First-principles data

Compound  System  Theory  Remark  Result
interstitial H near the interface of SiO2 on the polar faces of GaN  Ga-face (0001) GaN/amorphous SiO2 interface 1, 1.8 Å on the a-SiO2 side, bonded to 1 O in charge state +1, to 1 Si in charge state -1  HISS  one site in one model; a metastable level in HSE06; includes a wider rearrangement of the stack; the H stays a proton, with its electrons on the stack's own atoms; the same calculation in HSE06 missed its lab check  transition level above valence band of GaN (0/-1) 2.03 eV
interstitial H near the interface of Si3N4 on the polar faces of GaN  5.0 Å into the amorphous Si3N4 from interface 1, the Ga face, (0001), of GaN against Si3N4, bonded to 1 N at charge +1, bonded to 1 Si at charge -1  HSE06  one site in one model; a metastable level; this method missed its lab check  transition level above valence band of GaN (0/-1) 1.41 eV; transition level below conduction band of GaN (0/-1) 1.80 eV; transition level above valence band of amorphous Si3N4 (0/-1) 1.03 eV; transition level below conduction band of amorphous Si3N4 (0/-1) 3.42 eV